Task: estimate the DFT-r2SCAN result for Zn_{Sb}⁰ in Zn₃SrSb₃ (space group R3̄) (28-atom cell).
Answer: density of states within about 0.4 eV of the Fermi level 0.234 states/eV per atom

Q: What does rev-vdW-DF2 give for Au8Ga2Sb (space group C2/m)?
A: The density of states within about 0.4 eV of the Fermi level is 0.294 states/eV per atom.

Q: What does r²SCAN+SOC give for Mo₆Ta (space group R3̄)?
A: The density of states within about 0.4 eV of the Fermi level is 0.508 states/eV per atom.

Q: What does DFT-HSE06 give for As_{Ge} (site 2 of 2) in Y₂Ge (space group P31m) (1 in 9)?
A: The density of states within about 0.4 eV of the Fermi level is 0.857 states/eV per atom.

Q: What does DFT-HSE06 give for Au_{Co} (site 2 of 2) in Co₃RuSi₈ (space group Fmmm) (1 in 6)?
A: The density of states within about 0.4 eV of the Fermi level is 0.239 states/eV per atom.

Q: What does DFT-PBEsol give for 211 MAX phase AlV₂C?
A: The density of states within about 0.4 eV of the Fermi level is 0.537 states/eV per atom.

Task: estimate the optB88-vdW result for Al₃NiHf₂ (space group P6₃/mmc).
Answer: density of states within about 0.4 eV of the Fermi level 0.831 states/eV per atom

Task: estimate the DFT-r2SCAN result for As_{Sn} in SnCu₂Te₃ (space group Cm) (1 in 5).
Answer: density of states within about 0.4 eV of the Fermi level 0.243 states/eV per atom

Q: What does r²SCAN+SOC give for a neutral Cs interstitial in Cs2PdAuO4 (space group Amm2) (32-atom cell)?
A: The density of states within about 0.4 eV of the Fermi level is 0.516 states/eV per atom.

Q: What does DFT-r2SCAN give for Cs2HgF5 (space group P4/mmm)?
A: The density of states within about 0.4 eV of the Fermi level is 0.439 states/eV per atom.

Task: estimate the HSE12s result for Fe_{Ir} in Cu₃Ir₄O₁₂ (space group Im3̄) (1 in 8) (remark: doubtful: the cell isn't fully relaxed).
Answer: density of states within about 0.4 eV of the Fermi level 0.061 states/eV per atom, spin polarisation near the Fermi level -80.75 %, net spin moment of the cell 11 μB and largest spin moment on one atom 4.271 μB

Task: estimate the vdW-DF3-opt1 result for Si_{Pd} in A15 PdV₃ (25% Si).
Answer: density of states within about 0.4 eV of the Fermi level 1.003 states/eV per atom